Calculated properties

* Ag2N2C2SO (Pm): rev-vdW-DF2 (remark: doubtful: the cell and its end members may not have kept one structure) energy relative to the composition-weighted average of AgNCO and AgNCS in their P21/m forms 21.82 meV per atom